Calculated properties

DD-PBE0 gives O_i in a-In-Ga-Zn-O (In:Ga:Zn = 1:2:1) (at a site where it rests at charge 0 as a peroxide ion, with O bonded to Ga at 1.93 Å, Zn at 1.99 Å, and O bonded to Ga at 1.84 Å) (remark: a learned potential made the glass; not checked against measurements, and a related check on crystals missed; a single hole may be bound too weakly; one site in one model) a transition level below conduction band (0/-1) of 1.25 eV, a transition level below conduction band (-1/-2) of 1.98 eV, a transition level above valence band (0/-1) of 2.69 eV and a transition level above valence band (-1/-2) of 1.95 eV.